Calculated properties

Formula & Symmetry & System & Method & Calculated E$_{g}$^dir [eV] \\
\hline
Sr$_{3}$MgFe$_{2}$O$_{9}$ & P-3m1, No. 164 & biaxial ε$_{∥}$ = -3%, (0001) plane & vdW-DF-C09 & 0.587 \\